DFT results

Task: estimate the r²SCAN result for hexagonal Mg3Y4 [P6/mmm, no. 191].
Answer: states at the Fermi level per eV per atom of its element (Y 4d) 2.07

Task: estimate the r²SCAN+U result for Li2Ba3UO6 [C2/m].
Answer: states at the Fermi level per eV per atom of its element (Ba 5d) 0.13, states at the Fermi level per eV per atom of its element (U 6d) 0.005, states at the Fermi level per eV per atom of its element (U 5f) 0.031 and states at the Fermi level per eV per atom of its element (O 2p) 0.009

Task: estimate the r²SCAN result for hexagonal Mg6YLa2 [P6/mmm, no. 191].
Answer: states at the Fermi level per eV per atom of its element (La 5d) 1.38, states at the Fermi level per eV per atom of its element (La 4f) 0.14 and states at the Fermi level per eV per atom of its element (Y 4d) 1.51

Task: estimate the r²SCAN result for Y4Si2C [C2/m].
Answer: states at the Fermi level per eV per atom of its element (Y 4d) 0.45, states at the Fermi level per eV per atom of its element (Si 3p) 0.15 and states at the Fermi level per eV per atom of its element (C 2p) 0.093

Q: What does r²SCAN give for tetragonal Cr2LaSi2C [P4/mmm, no. 123]?
A: The states at the Fermi level per eV per atom of its element (La 5d) is 0.56, the states at the Fermi level per eV per atom of its element (La 4f) is 0.076, the states at the Fermi level per eV per atom of its element (Cr 3d) is 0.69, the states at the Fermi level per eV per atom of its element (Si 3p) is 0.18 and the states at the Fermi level per eV per atom of its element (C 2p) is 0.16.

Task: estimate the r²SCAN result for Ba2Ca3Au4 [P21/c].
Answer: states at the Fermi level per eV per atom of its element (Ba 5d) 0.79, states at the Fermi level per eV per atom of its element (Ca 3d) 0.37 and states at the Fermi level per eV per atom of its element (Au 5d) 0.034

Q: What does r²SCAN give for orthorhombic GaZn2Cu8 [Immm, no. 71]?
A: The states at the Fermi level per eV per atom of its element (Cu 3d) is 0.11, the states at the Fermi level per eV per atom of its element (Zn 3d) is 0.008, the states at the Fermi level per eV per atom of its element (Ga 4s) is 0.098 and the states at the Fermi level per eV per atom of its element (Ga 4p) is 0.54.

Q: What does r²SCAN give for tetragonal Be2WTa2 [P4/mbm, no. 127]?
A: The states at the Fermi level per eV per atom of its element (Ta 5d) is 0.46 and the states at the Fermi level per eV per atom of its element (W 5d) is 0.55.

Task: estimate the r²SCAN result for tetragonal InPt2Sc [P4/mmm, no. 123].
Answer: states at the Fermi level per eV per atom of its element (Sc 3d) 0.49, states at the Fermi level per eV per atom of its element (Pt 5d) 0.24, states at the Fermi level per eV per atom of its element (In 5s) 0.094 and states at the Fermi level per eV per atom of its element (In 5p) 0.35

Q: What does r²SCAN give for monoclinic Sr2PdCmO6 [P21/c, no. 14]?
A: The states at the Fermi level per eV per atom of its element (Sr 4d) is 0.017, the states at the Fermi level per eV per atom of its element (Pd 4d) is 0.34, the states at the Fermi level per eV per atom of its element (Cm 6d) is 0.015, the states at the Fermi level per eV per atom of its element (Cm 5f) is 1.57 and the states at the Fermi level per eV per atom of its element (O 2p) is 0.31.

Task: estimate the r²SCAN result for Ca8In2Si [Immm].
Answer: states at the Fermi level per eV per atom of its element (Ca 3d) 0.29, states at the Fermi level per eV per atom of its element (In 5s) 0.005, states at the Fermi level per eV per atom of its element (In 5p) 0.093 and states at the Fermi level per eV per atom of its element (Si 3p) 0.079

Task: estimate the r²SCAN result for tetragonal Zn2Sc5Te [I4/mcm, no. 140].
Answer: states at the Fermi level per eV per atom of its element (Sc 3d) 0.80, states at the Fermi level per eV per atom of its element (Zn 3d) 0.016, states at the Fermi level per eV per atom of its element (Te 5s) 0.005 and states at the Fermi level per eV per atom of its element (Te 5p) 0.031